Simulation summary

We ran transition-state theory on rev-vdW-DF2//r2SCAN+rVV10 on the reaction Mo(cht)(CO)3 → Mo(cht)(CO)2* + CO (Mo(cht)(CO)3 = tricarbonyl(cycloheptatriene)molybdenum) on methyl-functionalized amorphous SiO₂ (model of SiOCH) with 2.8 Si-CH₃/nm² and 1.4 OH/nm² (A = 1.45 nm², P = 10 Pa) (remark: this method missed its lab check on sticking probabilities; one patch of a glass that a learned potential made; the slab may have a lower form; with estimated vibrations) and found that its log10 of the site-normalized net reaction rate in s⁻¹ at 150 °C, with competing channels neglected is -14.5, its log10 of the site-normalized net reaction rate in s⁻¹ at 250 °C, with competing channels neglected is -12.0, its log10 of the site-normalized net reaction rate in s⁻¹ at 350 °C, with competing channels neglected is -10.3 and its log10 of the site-normalized net reaction rate in s⁻¹ at 450 °C, with competing channels neglected is -9.0.
When the reaction MoOF4 → MoOF3* + F* at a full inhibitor layer of bis(dimethylamino)dimethylsilane (bound by SiMe2(NMe2)2 → SiC4H12N* + C2H6N*; 1.1 per nm²) on bare TiN(100) (1.78 nm² cell, gas at 10 Pa) is calculated with transition-state theory on optB88-vdW//r2SCAN+rVV10 (remark: not checked against measurements; its electronic state is in doubt; the product can fall back, so it assumes a further step that takes 1 s; with estimated vibrations), the log10 of the site-normalized net reaction rate in s⁻¹ at 250 °C, with competing channels neglected is -2.8, the log10 of the site-normalized net reaction rate in s⁻¹ at 400 °C, with competing channels neglected is -2.1 and the log10 of the site-normalized net reaction rate in s⁻¹ at 550 °C, with competing channels neglected is -1.7.
We ran transition-state theory on r2SCAN+rVV10 on the reaction [C5H7O2]* + HfCp(OMe)3 → OMe* + [C5H7O2]Hf(C5H5)(OMe)2* (HfCp(OMe)3 = (cyclopentadienyl)trimethoxohafnium) at a full inhibitor layer of acetylacetone (enol) (bound by Hacac → C5H7O2* + ½ H2; 2.7 per nm²) on clean (110) facet of W (A = 1.48 nm², P = 10 Pa) (remark: not checked against measurements; the product can fall back, so it assumes a further step that takes 1 s; with estimated vibrations) and found that its log10 of the site-normalized net reaction rate in s⁻¹ at 150 °C, with competing channels neglected is -26.9, its log10 of the site-normalized net reaction rate in s⁻¹ at 250 °C, with competing channels neglected is -25.4 and its log10 of the site-normalized net reaction rate in s⁻¹ at 350 °C, with competing channels neglected is -24.4.
When the reaction O-H* + Hf(NEtMe)4 → O-Hf(NEtMe)3* + HNEtMe (Hf(NEtMe)4 = tetrakis(ethylmethylamido)hafnium) at a full inhibitor layer of (dimethylamino)trimethylsilane (bound by SiMe3(NMe2) + H* → SiC3H9* + C2H7N; 2.5 per nm²), less one molecule per cell, on non-crystalline HfO₂ with 6.7 surface OH groups per square nanometer (A = 1.19 nm², P = 10 Pa) is calculated with transition-state theory on rev-vdW-DF2//r2SCAN+rVV10 (remark: not checked against measurements; crowded by its periodic images; one patch of a glass that a learned potential made; the top may be a constrained point on the way into the layer; with estimated vibrations), the log10 of the site-normalized net reaction rate in s⁻¹ at 150 °C, with competing channels neglected is -7.7, the log10 of the site-normalized net reaction rate in s⁻¹ at 250 °C, with competing channels neglected is -7.9 and the log10 of the site-normalized net reaction rate in s⁻¹ at 350 °C, with competing channels neglected is -8.0.
We ran transition-state theory on rev-vdW-DF2//r2SCAN+rVV10 on the reaction HfCp2Cl2 → Hf(C5H5)2Cl* + Cl* (HfCp2Cl2 = dichlorobis(cyclopentadienyl)hafnium) at a full inhibitor layer of butanethiol (bound by BuSH → C4H9S* + ½ H2; 5.7 per nm²) on clean (0001) facet of Ru (A = 1.57 nm², P = 10 Pa) (remark: not checked against measurements; a surface atom is drawn up, over an unknown barrier; from a constrained structure, not a true saddle; the final products' energy is unknown; the inhibitors move aside, over an unknown barrier; with estimated vibrations) and found that its log10 of the site-normalized net reaction rate in s⁻¹ at 150 °C, with competing channels neglected is -67.3, its log10 of the site-normalized net reaction rate in s⁻¹ at 250 °C, with competing channels neglected is -54.9 and its log10 of the site-normalized net reaction rate in s⁻¹ at 350 °C, with competing channels neglected is -46.4.
When the reaction C6H5S* + H2 → PhSH + H* at a full inhibitor layer of benzenethiol (bound by PhSH + NH2* → C6H5S* + NH3; 3.4 per nm²) on a-Si₃N₄ with 4.3 NH₂/nm² and 4.3 NH/nm² (A = 1.16 nm², P = 10 Pa) is calculated with transition-state theory on optB88-vdW//r2SCAN+rVV10 (remark: r2SCAN+rVV10 missed its lab check on layers' densities and losses; its edge-sharing tetrahedra may be unusually reactive; one patch of a glass that a learned potential made; the loss may only thin the layer; the slab has a lower form), the log10 of the site-normalized net reaction rate in s⁻¹ at 150 °C, with competing channels neglected is -22.6, the log10 of the site-normalized net reaction rate in s⁻¹ at 250 °C, with competing channels neglected is -17.7, the log10 of the site-normalized net reaction rate in s⁻¹ at 350 °C, with competing channels neglected is -14.4 and the log10 of the site-normalized net reaction rate in s⁻¹ at 450 °C, with competing channels neglected is -12.0.
When the reaction GaCl3 → GaCl2* + Cl* on non-crystalline Al₂O₃ with 7.2 surface OH groups per square nanometer (A = 1.11 nm², P = 10 Pa) is calculated with transition-state theory on optB88-vdW//r2SCAN+rVV10 (remark: r2SCAN+rVV10 missed its lab check on sticking probabilities; a higher saddle may lie on the way; includes a surface proton's move; one patch of a glass that a learned potential made; other bonds change too; the product can fall back, so it assumes a further step that takes 1 s; the slab has a lower form), the log10 of the site-normalized net reaction rate in s⁻¹ at 150 °C, with competing channels neglected is -4.4, the log10 of the site-normalized net reaction rate in s⁻¹ at 250 °C, with competing channels neglected is -3.6, the log10 of the site-normalized net reaction rate in s⁻¹ at 350 °C, with competing channels neglected is -3.1 and the log10 of the site-normalized net reaction rate in s⁻¹ at 450 °C, with competing channels neglected is -3.0.
When the reaction HfCp(OMe)3 → HfC8H14O3(H)* (in which the surface's O-H bond parts, with what it took from the surface in brackets; HfCp(OMe)3 = (cyclopentadienyl)trimethoxohafnium) on non-crystalline Ta₂O₅ with 4.7 surface OH groups per square nanometer (A = 1.27 nm², P = 10 Pa) is calculated with transition-state theory on rev-vdW-DF2//r2SCAN+rVV10 (remark: this method missed its lab check on sticking probabilities; from a constrained structure, not a true saddle; includes a rearrangement of the surface; one patch of a glass that a learned potential made; the product can fall back, so it assumes a further step that takes 1 s; the slab has a lower form; with estimated vibrations), the log10 of the site-normalized net reaction rate in s⁻¹ at 150 °C, with competing channels neglected is 3.1, the log10 of the site-normalized net reaction rate in s⁻¹ at 250 °C, with competing channels neglected is -1.1, the log10 of the site-normalized net reaction rate in s⁻¹ at 350 °C, with competing channels neglected is -4.1 and the log10 of the site-normalized net reaction rate in s⁻¹ at 450 °C, with competing channels neglected is -6.2.
We ran transition-state theory on HSE06-D3(BJ)//r2SCAN+rVV10 on the reaction O-H* + HfCp2Cl2 → O-Hf(C5H5)Cl2* + CpH (with further changes of bonds; HfCp2Cl2 = dichlorobis(cyclopentadienyl)hafnium) on non-crystalline TiO₂ with 4.1 surface OH groups per square nanometer (A = 1.46 nm², P = 10 Pa) (remark: r2SCAN+rVV10 missed its lab check on sticking probabilities; one patch of a glass that a learned potential made; other bonds change too; with estimated vibrations) and found that its log10 of the site-normalized net reaction rate in s⁻¹ at 150 °C, with competing channels neglected is 3.5, its log10 of the site-normalized net reaction rate in s⁻¹ at 250 °C, with competing channels neglected is 4.0, its log10 of the site-normalized net reaction rate in s⁻¹ at 350 °C, with competing channels neglected is 3.7 and its log10 of the site-normalized net reaction rate in s⁻¹ at 450 °C, with competing channels neglected is 3.1.
We ran transition-state theory on optB88-vdW//r2SCAN+rVV10 on the reaction C2H3O2* + NH3 → AcOH + NH2* at a full inhibitor layer of acetic acid (bound by AcOH → C2H3O2* + ½ H2; 6.7 per nm²) on bare Cu(111) (1.48 nm² cell, gas at 10 Pa) (remark: r2SCAN+rVV10 missed its lab check on layers' densities and losses; includes a rearrangement of the surface; other bonds change too) and found that its log10 of the site-normalized net reaction rate in s⁻¹ at 150 °C, with competing channels neglected is -5.2, its log10 of the site-normalized net reaction rate in s⁻¹ at 250 °C, with competing channels neglected is -3.9, its log10 of the site-normalized net reaction rate in s⁻¹ at 350 °C, with competing channels neglected is -3.1 and its log10 of the site-normalized net reaction rate in s⁻¹ at 450 °C, with competing channels neglected is -2.6.
When the reaction [C4H9O3P]H* + MoCl5 → [C4H9O3P]MoCl4* + HCl at a full inhibitor layer of butylphosphonic acid (bound by BuPO3H2 + H* → PC4H10O3* + H2; 5.1 per nm²) on H-passivated Si(100)-2×1 with each dimer atom bonded to one H (A = 1.18 nm², P = 10 Pa) is calculated with transition-state theory on optB88-vdW//r2SCAN+rVV10 (remark: not checked against measurements; a chelated product may be lower; from a constrained structure, not a true saddle; its electronic state is in doubt; the separated products may be too high; the true top may be higher; with estimated vibrations), the log10 of the site-normalized net reaction rate in s⁻¹ at 250 °C, with competing channels neglected is -17.3, the log10 of the site-normalized net reaction rate in s⁻¹ at 400 °C, with competing channels neglected is -13.5 and the log10 of the site-normalized net reaction rate in s⁻¹ at 550 °C, with competing channels neglected is -11.0.